First-principles data

At the r2SCAN level, Cr2Hf3C2N3 (I4mm, No. 107) shows a density of 10.61 g/cm³, a mean distance to the nearest neighbour of 2.160 Å, a lattice constant a of 3.153 Å, a lattice constant c of 22.22 Å and a mean distance from the Hf site to its 6 nearest neighbours of 2.235 Å.
At the r2SCAN level, Ag5Cu4 (I4/mmm, No. 139) shows a density of 9.872 g/cm³, a mean distance to the nearest neighbour of 2.612 Å, a lattice constant a of 8.243 Å, a lattice constant c of 3.929 Å and a mean distance from the Cu site to its 12 nearest neighbours of 2.721 Å.
According to r2SCAN, Rb2PdNiH6 (P-3m1) has a density of 3.787 g/cm³, a mean distance to the nearest neighbour of 1.903 Å, a lattice constant a of 5.892 Å, a lattice constant c of 4.989 Å and a mean distance from the Rb site to its 18 nearest neighbours of 3.315 Å.
According to r2SCAN, Cu2SrGeSb2 (P-3m1, No. 164) has a density of 6.474 g/cm³, a mean distance to the nearest neighbour of 2.820 Å, a lattice constant a of 4.526 Å, a lattice constant c of 7.675 Å and a mean distance from the Ge site to its 12 nearest neighbours of 3.004 Å.
At the PBEsol level, CoW2B2 (P4/mbm, No. 127) shows a density of 14.61 g/cm³, a mean distance to the nearest neighbour of 2.103 Å, a lattice constant a of 5.632 Å, a lattice constant c of 3.212 Å and a mean distance from the Co site to its 4 nearest neighbours of 2.264 Å.
At the PBEsol level, Cd6Mo (Fm-3m, No. 225) shows a density of 8.732 g/cm³, a mean distance to the nearest neighbour of 2.959 Å, a lattice constant a of 8.369 Å and a mean distance from the Cd site to its 10 nearest neighbours of 2.959 Å.
In experiments on Sc2Si2O7 (thortveitite, C2/m), the density is 3.3 g/cm³. According to r2SCAN, Sc2Si2O7 (P21/c, No. 14) has a density of 3.404 g/cm³, a mean distance to the nearest neighbour of 1.708 Å, a lattice constant a of 4.686 Å, a lattice constant b of 10.20 Å, a lattice constant c of 5.303 Å and a β of the conventional cell of 96.70 °.
At the PBEsol level, BaFePdP2 (F222) shows a density of 6.312 g/cm³, a mean distance to the nearest neighbour of 2.521 Å, a lattice constant a of 5.586 Å, a lattice constant b of 5.592 Å, a lattice constant c of 12.18 Å and a mean distance from the Pd site to its 4 nearest neighbours of 2.316 Å.